Compound & Space group & System & Functional & Remark & Result & expt. \\
\hline
InP & P4₂/mnm & - & hybrid DFT (HSE06) & - & computed smallest direct gap 1.611 eV & InP (zincblende, F-43m): band gap 1.34 eV (300 K, direct) \\
Zn4HgO5 & I4/m & - & DFT (LDA) & without LO-TO splitting & highest zone-center phonon frequency 577 cm⁻¹ & - \\
InZr2Ti & P4/mmm & - & DFT (PBEsol) & - & lowest optical phonon at the zone centre (negative if imaginary) 89.18 cm⁻¹; resistivity from phonons at 300 K (in the basal plane) 37.58 μΩ cm; resistivity from phonons at 300 K (along c) 59.53 μΩ cm; electron-phonon coupling constant λ 0.668; electrons' mean free path at 300 K 3.400 nm & - \\
MgTa2S6 & C2/m & - & DFT (r2SCAN) & - & volume 26 Å³ per atom & - \\
CdMgS₂ & I4̄2d & - & PET-OMAD-S (machine-learned potential) & - & volume 24 Å³ per atom & - \\
RuCo2Ni2 & R-3m & +1.6% biaxial strain in the (0001) plane, other dimensions held & DFT (r2SCAN) & - & net magnetic moment 1.1 μB per atom & - \\
AlCTa₂ MAX phase & - & - & MS-PBEl & - & volume 14 Å³ per atom & - \\
kawazulite (Bi₂SeTe₂) & - & [112̄0]–[11̄00] shear strain: +5.4% & rev-vdW-DF2 & - & energy relative to the unstrained cell 8.162 meV/atom; shear stress 1.424 GPa & - \\
Al₃Fe₄ & I4/mmm & +3% uniaxial deformation along [001] & hybrid DFT (HSE06) & - & volume 14 Å³ per atom & - \\
Ca4YScS6 & C2/m & - & DFT (r2SCAN) & - & density 3.127 g/cm³; mean distance to the nearest neighbour 2.733 Å; lattice constant a 6.804 Å; lattice constant b 11.86 Å; lattice constant c 6.802 Å; β of the conventional cell 109.7 ° & - \\
B₂InNb₄P & P6̄m2 & - & DFT (r2SCAN) & doubtful & resistivity at 300 K 38 μΩ cm & - \\
c-N₄Zr₃ & - & under biaxial strain of -0.5% in the (110) plane & hybrid DFT (HSE06) & - & density 7.208 g/cm³; mean distance to the nearest neighbour 2.206 Å; shortest distance from N to its first shell of neighbours 2.204 Å; longest distance from N to its first shell of neighbours 2.627 Å; strain normal to the (110) plane 0.352 % & unstrained N4Zr3 (cubic (c-N4Zr3), I-43d): density 7.15 g/cm³ \\